DFT results

GaN [P63mc, no. 186], substitutional Si on the Ga site at a perfect basal ⟨a⟩ screw dislocation, Burgers vector 1/3⟨11-20⟩, line along ⟨11-20⟩, core structure: shuffle set, in the middle of a six-membered ring, one defect per 12.7 Å of line; r2SCAN meta-GGA (remark: this method missed its lab check in Si); segregation energy to the dislocation with E_F at VBM + 0.16 eV, sign chosen so that positive means attraction: 0.11 eV; segregation energy to the dislocation with E_F at VBM + 2.15 eV, sign chosen so that positive means attraction: 0.11 eV